{"compound": "tetragonal Nb₄Mo (110) surface", "space_group": "I4/m, No. 87", "system": "20.6 Å slab", "method": "DFT (PBEsol)", "D(E) averaged from about 0.2 eV below to about 0.2 eV above EF [states/eV per atom]": 1.095}
{"compound": "monoclinic Hf₂Zr₅C₃N₄", "space_group": "Cm, No. 8", "system": "neutral Zr vacancy (V_Zr) (site 1 of 5), supercell size: 42 atoms, reference: pure elements", "method": "DFT (r2SCAN)", "defect formation energy [eV]": 7.8}
{"compound": "orthorhombic Nb₆Mo₅Rh (001) surface", "space_group": "Immm, No. 71", "system": "13.5 Å slab", "method": "hybrid DFT (HSE06)", "calculated band gap Eg [eV]": 0.0}
{"compound": "tetragonal NiCuTe (001) surface", "space_group": "P4/nmm, No. 129", "system": "11.5 Å slab", "method": "DFT (r2SCAN)", "calculated band gap Eg [eV]": 0.0}
{"compound": "TaRh₂Al", "system": "(110) thin film, around 10 Å in thickness", "method": "optB88-vdW", "D(E) averaged from about 0.2 eV below to about 0.2 eV above EF [states/eV per atom]": 0.672}
{"compound": "tantalum disulfide", "system": "substitutional As on the S site (As_S) in a sheet, with 7.14% arsenic", "method": "DFT (r2SCAN)", "remark": "doubtful: the cells may differ in a second way, such as a distortion that only some of them made, so their differences needn't come from the stated change", "vacuum work function [eV]": 6.0}
{"compound": "trigonal RaIrPtSe₆", "space_group": "P312, No. 149", "method": "hybrid DFT (HSE06)", "calculated band gap Eg [eV]": 0.0}
{"compound": "Mn2Ni12AlCd", "space_group": "I4/mmm", "method": "DFT (r2SCAN)", "volume [Å^3/atom]": 11}
{"compound": "cubic TiV₂Mo (110) surface", "space_group": "Fm3̄m, No. 225", "system": "6.5 Å slab", "method": "r²SCAN+SOC", "D(E) averaged from about 0.2 eV below to about 0.2 eV above EF [states/eV per atom]": 1.490}
{"compound": "tetragonal RhPdGa", "space_group": "I4mm, No. 107", "method": "DFT (PBEsol)", "softest optical mode frequency at q = 0 (negative if unstable) [cm-1]": 126.4}
{"compound": "Fr2ScInCl6", "space_group": "Fm-3m", "system": "neutral Cl vacancy, 30-atom cell", "method": "DFT (PBEsol)", "net magnetic moment of the simulation cell (spin only) [Bohr magnetons]": 1.001, "maximum site-projected spin moment [Bohr magnetons]": 0.192}
{"compound": "monoclinic Cd₇HgS₇Se", "space_group": "Cm, No. 8", "system": "neutral Cd vacancy (V_Cd) (site 2 of 5), supercell size: 32 atoms", "method": "DFT (PBEsol)", "remark": "doubtful", "net magnetic moment of the simulation cell (spin only) [Bohr magnetons]": 0.324, "maximum site-projected spin moment [Bohr magnetons]": 0.061}
{"compound": "rhombohedral Cd₂Zn₃S₂Te₃ (112̄0) surface", "space_group": "R3m, No. 160", "system": "8.4 Å slab", "method": "DFT (PBEsol)", "surface energy γ [J/m2]": 0.2}
{"compound": "trigonal MgTa₃Fe₈", "space_group": "P3m1, No. 156", "system": "neutral Ta vacancy (V_Ta) (next to 12 Fe, 3 Mg and 1 Ta), supercell size: 36 atoms, reference: pure elements", "method": "DFT (r2SCAN)", "defect formation energy [eV]": 3.7}
{"compound": "LuAP perovskite", "method": "DFT (r2SCAN)", "volume [Å^3/atom]": 10}
{"compound": "tetragonal cobalt(II) telluride", "space_group": "P4/nmm, No. 129", "system": "2D form, number of layers: 2", "method": "r²SCAN+rVV10", "vacuum work function [eV]": 4.2}
{"compound": "trigonal Cd₄Hg₂SeTe₅", "space_group": "P3m1, No. 156", "method": "hybrid DFT (HSE06)", "lattice parameter a [Å]": 4.596, "lattice constant c [Å]": 22.46}
{"compound": "rhombohedral ZrSHBr", "space_group": "R3m, No. 160", "method": "rVV10", "C13 [GPa]": 10.32, "C33 [GPa]": 49.12, "C44 [GPa]": 8.48, "Hill-averaged Poisson ratio": 0.269}
{"compound": "rhombohedral Hf₂WCr₃", "space_group": "R3̄m, No. 166", "system": "substitutional Zr on the Hf site (Zr_Hf), with 25% zirconium", "method": "hybrid DFT (HSE06)", "D(E) averaged from about 0.4 eV below to about 0.4 eV above EF [states/eV per atom]": 0.440}
{"compound": "orthorhombic Ti₅Ge₂Si", "space_group": "Fmmm, No. 69", "system": "neutral Si-on-Ti antisite (Si_Ti) (11-fold site), supercell size: 32 atoms", "method": "DFT (PBEsol)", "D(E) averaged from about 0.4 eV below to about 0.4 eV above EF [states/eV per atom]": 0.950}
{"compound": "tetragonal Nb₃Al₂", "space_group": "P4/mbm, No. 127", "method": "WC", "D(E) averaged from about 0.2 eV below to about 0.2 eV above EF [states/eV per atom]": 0.410}
{"compound": "orthorhombic Fe₂Co₂Pd₄AsP₃", "space_group": "Fmm2, No. 42", "method": "DFT (PBEsol)", "volume [Å^3/atom]": 13}
{"compound": "ZrOsAs", "space_group": "P-62m", "system": "(10-10) surface, 22.7 Å film", "method": "PET-OMAD-S (machine-learned potential)", "surface energy γ [J/m2]": 2.2}
{"compound": "Ta2W4Mo", "space_group": "R-3m", "system": "neutral W vacancy (next to 3 Mo, 4 Ta and 7 W), 28-atom cell", "method": "SG4", "D(E) averaged from about 0.4 eV below to about 0.4 eV above EF [states/eV per atom]": 0.554}